First-principles data

Q: What does r²SCAN give for ordered Sr0.75Ca0.25O in Pm-3m, No. 221 (-1% uniaxial strain along [001])?
A: The energy difference ΔE with respect to the unstrained lattice is 0.994 meV per atom and the uniaxial stress (tension positive) is -1.852 GPa.

Task: estimate the r²SCAN result for ordered In0.8Al0.2Sb0.6P0.4 in Cm, No. 8 (+1% biaxial strain in the (001) plane).
Answer: energy difference ΔE with respect to the unstrained lattice 1.549 meV per atom and ⟨σ∥⟩ (tension positive) 0.820 GPa

Q: What does rigid-ion Morse (force field) give for γ-GeMg2O4 (+1% biaxial strain in the (001) plane)?
A: The energy difference ΔE with respect to the unstrained lattice is 1.616 meV per atom and the ⟨σ∥⟩ (tension positive) is 2.454 GPa.

Task: estimate the r²SCAN result for L10 FePt (+3% uniaxial strain along [100]) (remark: doubtful).
Answer: energy difference ΔE with respect to the unstrained lattice 10.33 meV per atom

Q: What does PBEsol give for ordered Mg0.75Zn0.25O in P4/nmm, No. 129 (-1.5% biaxial strain in the (001) plane)?
A: The energy difference ΔE with respect to the unstrained lattice is 4.498 meV per atom and the ⟨σ∥⟩ (tension positive) is -5.193 GPa.

Q: What does non-SCC DFTB (tight binding) give for orthorhombic tridymite (SiO2) in C2221 (-0.8% uniaxial strain along [100])?
A: The energy difference ΔE with respect to the unstrained lattice is 0.129 meV per atom and the uniaxial stress (tension positive) is -0.370 GPa.

Task: estimate the SOGGA result for 27R-CSi in R3m, No. 160 (+3% uniaxial strain along [1-100]).
Answer: energy difference ΔE with respect to the unstrained lattice 12.98 meV per atom and uniaxial stress (tension positive) 13.45 GPa

Task: estimate the SOGGA11 result for ordered InP0.2As0.8 in I-4m2, No. 119 (+1.2% biaxial strain in the (001) plane).
Answer: energy difference ΔE with respect to the unstrained lattice 1.141 meV per atom and ⟨σ∥⟩ (tension positive) 0.604 GPa

Task: estimate the HISS result for ordered Ba0.25Ca0.75Ge2 in R32, No. 155 (-3% uniaxial strain along [0001]).
Answer: energy difference ΔE with respect to the unstrained lattice 6.712 meV per atom and uniaxial stress (tension positive) -2.943 GPa

Task: estimate the rev-vdW-DF2 result for CaAg3Ga2 in Cmmm (+2% biaxial strain in the (001) plane) (remark: doubtful).
Answer: energy difference ΔE with respect to the unstrained lattice 5.868 meV per atom

Q: What does PET-OMAD-S+D3(BJ) (machine-learned potential) give for O9Sr3Ti2Zr in P-3m1, No. 164 (+2.4% biaxial strain in the (0001) plane)?
A: The energy difference ΔE with respect to the unstrained lattice is 13.98 meV per atom and the ⟨σ∥⟩ (tension positive) is 7.456 GPa.

Task: estimate the PET-OMAD-S+D3(BJ) (machine-learned potential) result for Cl3MgRb in Pm-3m, No. 221 (+1% biaxial strain in the (110) plane).
Answer: energy difference ΔE with respect to the unstrained lattice 1.106 meV per atom and ⟨σ∥⟩ (tension positive) 0.734 GPa

Task: estimate the MACE-MPA-0 (machine-learned potential) result for F6In2MnZn in Fm-3m, No. 225 (+1% biaxial strain in the (110) plane).
Answer: energy difference ΔE with respect to the unstrained lattice 1.011 meV per atom and ⟨σ∥⟩ (tension positive) 1.024 GPa

Task: estimate the PBEsol result for Cd2I3Cl3 in C2 (+3% biaxial strain in the (001) plane, other dimensions held).
Answer: energy difference ΔE with respect to the unstrained lattice 1.970 meV per atom and ⟨σ∥⟩ (tension positive) 0.219 GPa

Q: What does MACE-MPA-0 (machine-learned potential) give for Ga2SeTe2 in Imm2, No. 44 (+2% biaxial strain in the (001) plane)?
A: The energy difference ΔE with respect to the unstrained lattice is 4.079 meV per atom and the ⟨σ∥⟩ (tension positive) is 1.039 GPa.

Task: estimate the PBEsol result for Se3Y2 in C2/m, No. 12 (+1.5% biaxial strain in the (001) plane).
Answer: energy difference ΔE with respect to the unstrained lattice 3.364 meV per atom and ⟨σ∥⟩ (tension positive) 1.268 GPa

Task: estimate the PET-MAD-S 1.6+D3(BJ) (machine-learned potential) result for BSe in R-3m, No. 166 (+1.6% biaxial strain in the (0001) plane, other dimensions held).
Answer: energy difference ΔE with respect to the unstrained lattice 6.436 meV per atom and ⟨σ∥⟩ (tension positive) 4.040 GPa

Task: estimate the SevenNet-l3i5 (machine-learned potential) result for C40 Si2V (+1.5% shear strain between [11-20] and [1-100]).
Answer: energy difference ΔE with respect to the unstrained lattice 0.687 meV per atom and shear stress 1.149 GPa

Task: estimate the PET-MAD-S 1.6 (machine-learned potential) result for cubic Hf3N4 in I-43d, No. 220 (+1.5% uniaxial strain along [110]).
Answer: energy difference ΔE with respect to the unstrained lattice 1.410 meV per atom and uniaxial stress (tension positive) 2.665 GPa

Q: What does PBEsol0 give for AuH2Li in R-3m, No. 166 (-3% uniaxial strain along [11-20])?
A: The energy difference ΔE with respect to the unstrained lattice is 1.643 meV per atom and the uniaxial stress (tension positive) is -1.792 GPa.

Q: What does LDA give for O4Pb2Sn in P1, No. 1 (+3% biaxial strain in the (001) plane)?
A: The energy difference ΔE with respect to the unstrained lattice is 10.65 meV per atom and the ⟨σ∥⟩ (tension positive) is 3.367 GPa.

Task: estimate the PET-OMAD-S (machine-learned potential) result for half-Heusler GeHfPt in F-43m, No. 216 (+3.6% uniaxial strain along [001]).
Answer: energy difference ΔE with respect to the unstrained lattice 8.626 meV per atom and uniaxial stress (tension positive) 4.064 GPa

Task: estimate the EAM (force field) result for Co2CuTi3 in P4/mmm, No. 123 (+3% biaxial strain in the (001) plane).
Answer: energy difference ΔE with respect to the unstrained lattice 2.819 meV per atom and ⟨σ∥⟩ (tension positive) 1.369 GPa

Task: estimate the r²SCAN result for chalcopyrite As2CdGe in I-42d, No. 122 (+3.6% shear strain between [001] and [110]).
Answer: energy difference ΔE with respect to the unstrained lattice 4.306 meV per atom and shear stress 1.504 GPa

Q: What does PBEsol give for Ruddlesden-Popper F7K3Zn2 (+1.6% biaxial strain in the (100) plane)?
A: The energy difference ΔE with respect to the unstrained lattice is 2.484 meV per atom and the ⟨σ∥⟩ (tension positive) is 1.657 GPa.

Task: estimate the r²SCAN result for La6MnN2Zn in I4/mmm, No. 139 (-2.4% biaxial strain in the (110) plane) (remark: doubtful).
Answer: energy difference ΔE with respect to the unstrained lattice 7.717 meV per atom and ⟨σ∥⟩ (tension positive) -2.006 GPa

Task: estimate the PBEsol result for Br4Cs4FrH in I4/m, No. 87 (-1.5% uniaxial strain along [100]).
Answer: energy difference ΔE with respect to the unstrained lattice 0.537 meV per atom and uniaxial stress (tension positive) -0.262 GPa

Q: What does PET-OMat-S (machine-learned potential) give for Cd4Co in I4/m, No. 87 (+2.25% biaxial strain in the (001) plane)?
A: The energy difference ΔE with respect to the unstrained lattice is 2.022 meV per atom and the ⟨σ∥⟩ (tension positive) is 0.452 GPa.

Task: estimate the SevenNet-0 (machine-learned potential) result for CuHgNaSe4Sn in I-4, No. 82 (-2.4% biaxial strain in the (110) plane).
Answer: energy difference ΔE with respect to the unstrained lattice 4.816 meV per atom and ⟨σ∥⟩ (tension positive) -1.101 GPa

Q: What does MACE-MPA-0 (machine-learned potential) give for quaternary Heusler CoMnNiSn (+0.5% biaxial strain in the (001) plane)?
A: The energy difference ΔE with respect to the unstrained lattice is 0.221 meV per atom and the ⟨σ∥⟩ (tension positive) is 0.528 GPa.

Q: What does r²SCAN give for NaLi3B2F10 in C2/m (+1% biaxial strain in the (001) plane, other dimensions held)?
A: The energy difference ΔE with respect to the unstrained lattice is 0.669 meV per atom and the ⟨σ∥⟩ (tension positive) is 0.982 GPa.

Task: estimate the mBEEF result for CN in Pnnm, No. 58 (-4.5% biaxial strain in the (010) plane).
Answer: energy difference ΔE with respect to the unstrained lattice 90.04 meV per atom and ⟨σ∥⟩ (tension positive) -54.03 GPa